Computed values

Compound	System	Method	Remark	Result
NH2NH on Mo(110) with 1.7 preadsorbed C6H6 per nm²	in-plane cell area 1.75 nm²	r2SCAN+rVV10//rev-vdW-DF2	the same calculation in rev-vdW-DF2 missed its lab check on clean surfaces	formation energy referenced to gas-phase NH3 and H2 -0.01 eV
hydroxylated α-Al2O3(0001) with a bridging OH density of 15.3 nm⁻²	band of the O-H stretch of hydrogen-bonded OH bonded to two Al and Ru (the lower in wavenumber of 2 such; one mode per cell) at the reacting site after the step O-H* + Ru(EtCp)2 → O-Ru(EtCp)* + EtCpH, in-plane cell area of 1.4 nm²	PBEsol	not checked against measurements; the product may have lower forms	integrated IR absorption intensity per cell, polarised along the surface normal 11 km/mol
amorphous WO3	reaction W-O + H2O → W-OH + H-O of one molecule with one W-O bond, at one 1.69 Å bond picked as typical, with the attacked W bonded to 5 O, and the leaving O to 1 W	rev-vdW-DF2 on r2SCAN+rVV10 geometries	barely checked against measurements; a learned potential made the glass; its cells are open ones, with large voids; probably about 0.2 eV too low, to judge by coupled cluster on molecules; the search is unsure in glasses with a metal; the attacked bond doesn't fully break	energy of the activated complex relative to the free gas and the bare glass 0.38 eV; barrier to reaction from the molecule's energetically most favourable state beside the bond 0.93 eV
isolated Mo adatom at a close-packed step edge of Ag(100)	-	r2SCAN+rVV10	this method missed its lab check on metal adatoms; one such structure, met by chance	ΔE_ads relative to the free atom, after incorporation into or rearrangement of the surface -2.787 eV